Computed values

At the HSE06 level, the (110) surface of Rb2VF2Cl4 [C2/m] (11.2 Å film) shows a mean distance to the nearest neighbour of 2.327 Å, a distance between the film's outermost nuclei of 8.941 Å and a shortest distance between two atoms of 1.769 Å.